DFT results

crystal; space group; system; method; specific surface energy [J/m²]
As1 Ni1 Rh1; P4/nmm; (001) surface, top layer Rh, then As; DFT-r2SCAN; 1.6